Calculated properties

1. Cd4SiAs4 in P-421c, (100) surface: r2SCAN+rVV10 (remark: perhaps lowered by a distortion) surface energy γ 0.51 J/m^2
2. AlIn2Sb3 in I-4m2: hybrid DFT (HSE06) calculated bandgap 0.94 eV
3. RuTa2KTe3 in P21/m: DFT (r2SCAN) plasma frequency along the a axis 0.13 eV, ω_p,b 2.62 eV, plasma frequency ω_p along c 0.20 eV, maximum-to-median ratio of the three plasma frequency components, calculated with r2SCAN 8.7
4. GaHf2C in P63/mmc: DFT (r2SCAN) mass density 11.24 g/cm^3, E_hull (compound itself excluded from the hull) 20 meV per atom, E_coh 6.64 eV atom⁻¹, DOS(E_F) 0.25 per eV per atom
5. phosphoryl nitride in R32: DFT (r2SCAN) total magnetic moment per atom 0.00 μB per atom
6. boron monophosphide in R3m: r2SCAN+rVV10 total magnetic moment per atom 0.00 μB per atom
7. AlScY2N in P4/mmm: DFT (r2SCAN) enthalpy of formation -1.08 eV atom⁻¹
8. InTa6Sb in Pm-3: DFT (r2SCAN) modulus of elasticity in shear 42 GPa, E-modulus 119 GPa
9. LiAlTe2 in I-42d: DFT (r2SCAN) total magnetic moment per atom 0.00 μB per atom
10. carbon dioxide in I-42d: hybrid DFT (HSE06) calculated minimum direct band gap 10.42 eV, mass density 3.23 g/cm^3, E_hull (compound itself excluded from the hull) 401 meV per atom; vs lab value: CO2 (solid, Pa-3): density 1.56 g/cm³ (solid)
11. Cs6Rb3AuO in Ama2: DFT (r2SCAN) V/N 75.2 A^3/atom
12. In2ZnIr in P42/mnm: DFT (r2SCAN) V/N 21.0 A^3/atom